1. V2IrN (P63/mmc): r2SCAN formation energy per atom -0.94 eV/atom
2. Pd3Pt3Cu2Zn4 (P4/mmm): r2SCAN crystal density 13.01 g cm⁻³, ΔE vs. competing phases 9 meV per atom, E_coh per atom 4.07 eV/atom, DOS(EF) 0.22 per eV per atom